Computed values

## RbAuCl4 [C2/c, monoclinic], Pt substitutional on Au (PtAu), 1 in 6
GGA-PBEsol results
total magnetic moment per cell: 1 Bohr magnetons
maximum site-projected spin moment: 0.430 Bohr magnetons

## Fe2O3 [R-3c, rhombohedral], Br substitutional on O (BrO), 1 in 24
SOGGA results
remark: doubtful: the cells may be in different spin or electronic states, so their differences needn't come from the stated change
total magnetic moment per cell: 47.87 Bohr magnetons